Calculated properties

crystal	symmetry	system	functional	result
monoclinic BaGe(AsO4)2(11-2) surface	C2/m	O-terminated, with O, O, O and BaGeAs2 beneath	r2SCAN	outward relaxation of surface O atoms relative to the slab center -0.14 angstrom
tetragonal ZnSnP2(001) surface	P-4m2	terminated by a half-occupied layer of Zn, with P beneath	r2SCAN	outward relaxation of surface Zn atoms relative to the slab center -1.00 angstrom
cubic Zr2C(100) surface	-	Zr2C-terminated, with Zr2C beneath	r2SCAN	outward relaxation of surface C atoms relative to the slab center 0.02 angstrom
Heusler Cu2ZrAl(110) surface	-	Cu2ZrAl-terminated, with Cu2ZrAl beneath	r2SCAN	outward relaxation of surface Cu atoms relative to the slab center -0.05 angstrom; outward relaxation of surface Zr atoms relative to the slab center 0.02 angstrom; outward relaxation of surface Al atoms relative to the slab center -0.03 angstrom